1. TaC(100) contact to orthorhombic BaTiO3(100): r²SCAN+rVV10 with HSE06 band edges (remark: this method failed a lab check: a barrier's change between two metals on one substrate) n-type Schottky barrier 0.14 eV, p-type Schottky barrier 3.38 eV
2. NdN(100)/Lu2WO6(101) heterointerface: r²SCAN+rVV10 with HSE06 band edges (remark: 4f levels left out) hole barrier from the film into the substrate 3.47 eV, electron barrier from the substrate into the film -0.78 eV
3. Ca on BP(110): r²SCAN with HSE06 band edges (remark: this method failed a lab check: a barrier's change between two contacts on one III–V crystal; this method failed a lab check: a barrier's change between two nitrides or other such compounds on Si or Ge) n-type Schottky barrier 1.29 eV, p-type Schottky barrier 0.65 eV
4. monolayer GaSe/PdBi2 interface: r²SCAN+rVV10 with HSE06 band edges (remark: this method failed a lab check: a barrier's change between two contacts, against spectra) n-type Schottky barrier 0.513 eV, p-type Schottky barrier 2.475 eV
5. amorphous Hf2Nb2O9 on Si3Ge: dielectric-dependent PBE0 (remark: a learned potential made the glass; this method failed its lab check) computed gate dielectric bandgap 5.485 eV
6. Ag(111)/Cs2PtC2(10-10) junction: r²SCAN+rVV10 shortest interfacial contact distance 3.49 Å, interface dipole potential step ΔV 2.74 eV
7. C2/m CuAl(001) on P-3m1 Sb2Te(0001): r²SCAN+rVV10 work of separation 1.12 J/m^2, shortest interfacial contact distance 2.46 Å, contact potential difference Φ(film) − Φ(substrate) 0.10 eV
8. Sr(0001)/Cu2CdSiTe4(110) junction: r²SCAN+rVV10 (remark: this method failed a lab check: work of separation) work of separation 1.67 J/m^2
9. FeB4 on a ZnO(10-10) substrate: DFT (r2SCAN) interface energy per unit area 1.77 J/m^2
10. Zn on an InAlAs2(001) substrate: DFT (r2SCAN) interface energy per unit area 0.52 J/m^2
11. amorphous Pr0.5Si0.5O1.07N0.46/GaN interface: dielectric-dependent PBE0 (remark: a learned potential made the glass; 4f levels left out) computed gate dielectric bandgap 4.995 eV
12. amorphous P0.8Nb0.2O2.5/GaN interface: dielectric-dependent PBE0 (remark: a learned potential made the glass) computed gate dielectric bandgap 6.856 eV
13. amorphous Y0.8Al0.2O1.5/Ge interface: dielectric-dependent PBE0 (remark: a learned potential made the glass; this method failed its lab check) computed gate dielectric bandgap 6.095 eV
14. R-3m TlBiS2(0001) on F-43m CdS(111)A: r²SCAN+rVV10 work of separation 0.41 J/m^2, shortest interfacial contact distance 2.68 Å, interface dipole potential step ΔV -0.60 eV
15. SrSiO3(11-1)/As2Se3(010) heterointerface: r²SCAN+rVV10 with HSE06 band edges hole barrier from the film into the substrate -2.67 eV, electron barrier from the substrate into the film 1.83 eV
16. Ir(001) on TiO2-ended SrTiO3(001) (cubic perovskite structure): r²SCAN+rVV10 with HSE06 band edges n-type Schottky barrier 0.79 eV
17. ScPO4(100)/CuScO2(10-10) junction: r²SCAN+rVV10 work of separation 0.48 J/m^2, shortest interfacial contact distance 2.39 Å, interface dipole potential step ΔV -0.55 eV
18. Zn2V2O7(110)/BaO2H2(001) heterointerface: r²SCAN+rVV10 with HSE06 band edges hole barrier from the film into the substrate -0.40 eV, electron barrier from the substrate into the film -3.43 eV
19. WC on InGaP2(110): DFT (r2SCAN) interface energy per unit area 2.37 J/m^2
20. TiAl3 on a SiGe(100) substrate: r²SCAN with HSE06 band edges (remark: this method failed its lab check) n-type Schottky barrier 0.52 eV, p-type Schottky barrier 0.51 eV
21. InTe(100)/CuTe(001) junction: r²SCAN+rVV10 work of separation 0.33 J/m^2, shortest interfacial contact distance 3.85 Å, contact potential difference Φ(film) − Φ(substrate) -0.21 eV
22. AlAs(110)/Ba3In2O6(001) junction: r²SCAN+rVV10 work of separation 0.79 J/m^2, shortest interfacial contact distance 1.81 Å, interface dipole potential step ΔV 2.26 eV
23. Mn3Ga(001)/MgSe(100) junction: r²SCAN+rVV10 shortest interfacial contact distance 2.85 Å, interface dipole potential step ΔV 1.34 eV
24. ZrSi(111)/CuAl(11-2) junction: r²SCAN+rVV10 work of separation 2.60 J/m^2, shortest interfacial contact distance 2.32 Å, contact potential difference Φ(film) − Φ(substrate) -0.25 eV
25. MoP(10-11) contact to TiO2(100) (P42/mnm): r²SCAN+rVV10 with HSE06 band edges (remark: this method failed a lab check: a barrier's change between two metals on one substrate) n-type Schottky barrier 0.52 eV, p-type Schottky barrier 2.85 eV
26. CuGaSe2(110)/cubic ZnS(110) heterointerface: r²SCAN+rVV10 with dielectric-dependent hybrid r²SCAN band edges hole barrier from the film into the substrate 1.66 eV
27. Bi2OS2(001)/SrF2(110) junction: r²SCAN+rVV10 work of separation 0.54 J/m^2, shortest interfacial contact distance 2.90 Å, interface dipole potential step ΔV 1.04 eV
28. BaF2(111)/Pt(111) junction: r²SCAN+rVV10 (remark: this method missed its lab check) optical dielectric constant of the film along the surface normal 2.30
29. amorphous Al2O3 covered by largely disordered AlCa, interfacial oxygen 4.5 nm⁻²: DFT (r2SCAN) (remark: a learned potential made the glass) metal work function after separation from the dielectric 2.885 eV
30. PdGa5 on an AlN(0001) substrate: r²SCAN with HSE06 band edges (remark: this method failed its lab check) n-type Schottky barrier 2.57 eV, p-type Schottky barrier 3.04 eV
31. ScIr on a 4H-SiC(0001) substrate: r²SCAN with HSE06 band edges (remark: this method failed its lab check) n-type Schottky barrier 1.42 eV, p-type Schottky barrier 1.72 eV
32. PdSi on β-Ga2O3(001): DFT (r2SCAN) interface energy per unit area 0.77 J/m^2